DFT results

TASK on r2SCAN+rVV10 geometries predicts that a shorted FeCAP made of (001)-oriented Pca21 Hf₀.₅Zr₀.₅O₂ and (111)-oriented, nitrogen-terminated TiN electrodes (8 cation planes thick, ordered alloy, rock-salt TiN strained to fit the film, abrupt single-domain model, polarization counted from cubic fluorite, with 1/2 O removed for each outermost cation at its top interface, polarized away from the top interface) (remark: the same calculation in HSE06 missed its lab check) has an electron barrier (interface that the polarization points away from) of 2.85 eV, an electron barrier (interface that the polarization points toward) of 4.83 eV, a hole barrier (interface that the polarization points away from) of 2.56 eV and a hole barrier (interface that the polarization points toward) of 0.58 eV.